Simulation summary

Crystal  Space group  Method  Result
orthorhombic ordered CdTe0.25Se0.75  Pmm2  derived from AMSET without the carriers' screening of phonons (r2SCAN's bands fitted to HSE06's, with spin-orbit coupling), and from the phonons' Boltzmann equation (r2SCAN+rVV10)  dimensionless figure of merit at 600 K, optimised over electron concentration, with the phonon thermal conductivity scaled from 300 K 0.14
monoclinic LaTiSiO4N  Cc  r2SCAN+rVV10  average volume per atom 12.3 Å³ per atom